Calculated properties

Within PBEsol ΔSCF on r2SCAN+rVV10 geometries, an O atom (bonded to H and C) of intact adsorbed HCOOH on clean Si(100)-p(2×2) with buckled dimers (adsorbed at a surface density of 0.85 × 10¹⁴ per cm²) (remark: at best metastable, as a reacted form is lower) is found to have a BE(O 1s) relative to E_vac of the surface prior to adsorption (single-line experimental calibration) of 537.15 eV. Within PBEsol ΔSCF on r2SCAN+rVV10 geometries, a surface O atom (bonded to Ga, Zn and In, and to Al of the adsorbate; 1.9 Å below the adsorbate-free surface's top heavy atom) beside reacted AlMe3 (split into C2H6Al (on O and Zn) and CH3 (on In)) on clean surface of InGaZnO₄ in the amorphous phase (adsorbed at a surface density of 0.86 × 10¹⁴ per cm²) (remark: its lab check passed, but had no case like this; one small patch, and a learned potential made the glass; other products may be lower) is found to have a BE(O 1s) relative to E_vac of the surface prior to adsorption (single-line experimental calibration) of 536.76 eV and an O 1s core-level shift with respect to the substrate line of 0.67 eV. An O atom (in C2H3O; bonded to C, and to Ru of the surface) of reacted MeCHO (split into C2H3O (on Ru) and H (on Ru)) on bare (0001)-oriented ruthenium surface (adsorbed at a surface density of 0.99 × 10¹⁴ per cm²) was studied in RPBE ΔSCF on r2SCAN+rVV10 geometries (remark: other products may be lower), where its binding energy of the O 1s photoemission line (zero at the Fermi level, calibrated using one measured line) equals 530.89 eV. Within PBEsol ΔSCF on r2SCAN+rVV10 geometries, an O atom (in C4H10AlO4; bonded to C and Al; accepting an H bond from O) of the adsorbed product of the step O-AlMe(OiPr)* + O3 → O-AlMe(OCMe2-OOOH)* (earlier: AlMe2(OiPr) monomer binds at O-H and loses Me as CH4) on α-cristobalite SiO2(101) with 4.9 single silanols per nm² (coverage 0.61 per nm²) (remark: its lab check passed, but had no case like this; the product may have lower forms) is found to have a BE(O 1s) relative to E_vac of the surface prior to adsorption (single-line experimental calibration) of 537.11 eV and an O 1s core-level shift with respect to the substrate line of -0.83 eV. A surface O atom (bonded to H and 2 Hf, and to Hf of the adsorbate; donating an H bond to O; 0.9 Å below the adsorbate-free surface's top heavy atom) beside the adsorbed product of the step N-H* + Hf(NMe2)4 → N-Hf(NMe2)3* + HNMe2 on HfO₂(001) (monoclinic, aminated, 3.8 bridging NH₂ + 3.8 bridging OH per nm²) (adsorbed at a surface density of 0.95 × 10¹⁴ per cm²) was studied in HSE06 ΔSCF on r2SCAN+rVV10 geometries (remark: its lab check passed, but had no case like this; the surface is metastable, as it has a lower form; the product may have lower forms), where its BE(O 1s) relative to E_vac of the surface prior to adsorption (single-line experimental calibration) equals 536.01 eV and its O 1s core-level shift with respect to the substrate line equals 1.31 eV. Within RPBE ΔSCF on r2SCAN+rVV10 geometries, an O atom (bonded to S; one of 2 alike) of gaseous sulfuryl chloride (SO2Cl2) (gas phase, single molecule) is found to have an O 1s binding energy (referenced to the vacuum level, calibrated to one measured line) of 539.35 eV and a shift in O 1s core ionisation energy relative to oxygen attached to 2 H in H₂O gas of -0.55 eV. A surface O atom (bonded to H and 2 Al, and to Al of the adsorbate; donating 2 H bonds to O; 0.1 Å above the adsorbate-free surface's top heavy atom) beside the adsorbed product of the step O-AlMe2* + O3 → O-AlMe(CH2-OOOH)* (earlier: AlMe3 monomer binds at O-H and loses Me as CH4) on hydroxylated α-Al2O3(0001), with 15.3 bridging OH per nm² (coverage 0.73 per nm²) was studied in HSE06 ΔSCF on r2SCAN+rVV10 geometries (remark: its lab check passed, but had no case like this; the product may have lower forms), where its BE(O 1s) relative to E_vac of the surface prior to adsorption (single-line experimental calibration) equals 535.85 eV and its O 1s core-level shift with respect to the substrate line equals 1.70 eV. A surface O atom (bonded to 3 Zr; 1.2 Å below the surface's top heavy atom; one of 9 alike) of hydroxylated monoclinic ZrO₂ (-111) facet with 4.5 μ-OH groups per nm² was studied in r2SCAN ΔSCF on r2SCAN+rVV10 geometries (remark: its lab check passed, but had no case like this), where its O 1s binding energy (referenced to the vacuum level, calibrated to one measured line) equals 534.07 eV, its O 1s core-level shift with respect to the substrate line equals -0.59 eV, its initial-state part of BE(O 1s) − BE(substrate O 1s) equals -0.53 eV and its O 1s XPS shift due to final-state effects, measured from the substrate's own peak equals -0.06 eV. Within r2SCAN ΔSCF on r2SCAN+rVV10 geometries, an O atom (in C4H8O; bonded to C, and to 3 Ti of the surface) of reacted butanal (turned into C4H9O2 (with OH from the slab, on Ti)) on TiN(111) with a mixed O/OH termination (O:OH = 2:1) filling all sites of the next N layer (adsorbed at a surface density of 1.08 × 10¹⁴ per cm²) (remark: its lab check passed, but had no case like this; an idealized termination; other products may be lower) is found to have a binding energy of the O 1s photoemission line (zero at the Fermi level, calibrated using one measured line) of 531.70 eV. An O atom (bonded to C; the higher in binding energy of 2 such; one of 2 alike) of gaseous pentacarbonyliron (Fe(CO)5) (gas phase, single molecule) was studied in r2SCAN ΔSCF on r2SCAN+rVV10 geometries, where its O 1s binding energy (referenced to the vacuum level, calibrated to one measured line) equals 540.36 eV, its shift in O 1s core ionisation energy relative to oxygen attached to 2 H in H₂O gas equals 0.47 eV, its O 1s XPS shift due to initial-state effects, relative to O with 2 bonded H neighbors in H₂O vapor equals 2.76 eV and its electronic relaxation part of the oxygen 1s XPS shift, referenced to O attached to 2 H in H₂O vapour equals -2.29 eV. A surface O atom (bonded to 3 Zn, and to Hf of the adsorbate; 0.1 Å below the adsorbate-free surface's top heavy atom) beside the adsorbed product of the step HfCl3* → HfCl2* + Cl* (earlier: HfCl4 dissociates at its bond to Cl) on pristine wurtzite ZnO(10-10) (adsorbed at a surface density of 0.75 × 10¹⁴ per cm²) was studied in r2SCAN ΔSCF on r2SCAN+rVV10 geometries (remark: its lab check passed, but had no case like this; the product may have lower forms), where its BE(O 1s) relative to E_vac of the surface prior to adsorption (single-line experimental calibration) equals 535.16 eV, its O 1s core-level shift with respect to the substrate line equals -0.31 eV, its initial-state part of BE(O 1s) − BE(substrate O 1s) equals -0.37 eV and its O 1s XPS shift due to final-state effects, measured from the substrate's own peak equals 0.06 eV. Within HSE06 ΔSCF on r2SCAN+rVV10 geometries, an O atom (in ClMoO2; bonded to Mo; one of 2 alike) of the adsorbed product of the step O-H* + MoO2Cl2 → O-MoO2Cl* + HCl on Ge(100)-(2×1) slab with one OH at the same end of every dimer in a row and one H at the opposite end (adsorbed at a surface density of 0.78 × 10¹⁴ per cm²) (remark: its lab check passed, but had no case like this; the product may have lower forms; less sure, as electrons probably drifted into a level that the hole pulls down) is found to have a BE(O 1s) relative to E_vac of the surface prior to adsorption (single-line experimental calibration) of 535.33 eV. An O atom (bonded to C and Zn; one of 4 alike) of gaseous bis(acetylacetonato)zinc (Zn(acac)2) (isolated molecule) was studied in RPBE ΔSCF on r2SCAN+rVV10 geometries (remark: its lab check passed, but lacked some of these elements), where its O 1s binding energy (referenced to the vacuum level, calibrated to one measured line) equals 537.02 eV and its shift in O 1s core ionisation energy relative to oxygen attached to 2 H in H₂O gas equals -2.88 eV. Within r2SCAN ΔSCF on r2SCAN+rVV10 geometries, a surface O atom (bonded to 3 Mg, and to O of the adsorbate; 2.7 Å below the adsorbate-free surface's top heavy atom) beside adsorbed atomic O on fluorinated MgO(111), with 13.1 bridging F per nm² (adsorbed at a surface density of 1.09 × 10¹⁴ per cm²) (remark: its lab check passed, but had no case like this; a bond of the surface opens) is found to have a BE(O 1s) relative to E_vac of the surface prior to adsorption (single-line experimental calibration) of 538.78 eV, an O 1s core-level shift with respect to the substrate line of 2.09 eV, an initial-state part of BE(O 1s) − BE(substrate O 1s) of 1.71 eV and an O 1s XPS shift due to final-state effects, measured from the substrate's own peak of 0.38 eV. Within PBEsol ΔSCF on r2SCAN+rVV10 geometries, an O atom (in C4O4W; bonded to C; O-C 1.17 Å) of reacted W(CO)6 (split into C4O4W (on Ir and O) and 2 × CO (on Ir)) on Ir(111)-(2×2)-O (θ = 1/4, fcc sites) (adsorbed at a surface density of 0.98 × 10¹⁴ per cm²) (remark: its lab check passed, but had no case like this; other products may be lower) is found to have a binding energy of the O 1s photoemission line (zero at the Fermi level, calibrated using one measured line) of 530.81 eV. An O atom (bonded to C and Si) of gaseous ethoxytrimethylsilane (SiMe3(OEt)) (isolated molecule) was studied in RPBE ΔSCF on r2SCAN+rVV10 geometries, where its O 1s binding energy (referenced to the vacuum level, calibrated to one measured line) equals 537.24 eV and its shift in O 1s core ionisation energy relative to oxygen attached to 2 H in H₂O gas equals -2.66 eV.